Compound, Space group, Case, Functional, DOS near EF (about ±0.2 eV) [states/eV per atom], Maximum atom-resolved spin moment [μ_B]
MnFe2Ni3, Amm2, "(010) surface, 5.2 Å film", HISS, 0.287, 4.292